LaAuOSe [P4bm]
functional: r2SCAN meta-GGA
calculated smallest direct band-gap energy E$_{g}$,dir: 1.51 eV
calculated E$_{g}$ (with SOC): 1.45 eV

hexagonal In1 K3 O7 Si2 [P6$_{3}$/mmc, hexagonal]
functional: HSE06 hybrid DFT
calculated smallest direct band-gap energy E$_{g}$,dir: 4.98 eV
calculated E$_{g}$ (with SOC): 4.98 eV

monoclinic Ba2 F8 Ir1 [C2/m, monoclinic]
functional: HSE06 hybrid DFT
calculated smallest direct band-gap energy E$_{g}$,dir: 2.19 eV

monoclinic Cl6 Ga1 Sn1 Ti1 [C2, monoclinic]
functional: r2SCAN+U+rVV10
calculated smallest direct band-gap energy E$_{g}$,dir: 1.66 eV
calculated E$_{g}$ (with SOC): 1.56 eV

tetragonal Be1 Ge1 Na2 S4 [I$\bar{4}$, tetragonal]
functional: r2SCAN meta-GGA
calculated smallest direct band-gap energy E$_{g}$,dir: 3.55 eV

Au3SnP7 [P21/m]
functional: HSE06 hybrid DFT
calculated smallest direct band-gap energy E$_{g}$,dir: 0.77 eV
calculated E$_{g}$ (with SOC): 0.47 eV
calculated minimum direct band gap with spin-orbit coupling: 0.78 eV

trigonal Cl6 Cs1 Sc1 Sn1 [P312, trigonal]
functional: r2SCAN+rVV10
calculated smallest direct band-gap energy E$_{g}$,dir: 3.30 eV
calculated E$_{g}$ (with SOC): 3.24 eV

trigonal Cd2 Cl9 K3 Sr1 [P$\bar{3}$m1, trigonal]
functional: HSE06 hybrid DFT
calculated smallest direct band-gap energy E$_{g}$,dir: 4.63 eV
calculated E$_{g}$ (with SOC): 4.61 eV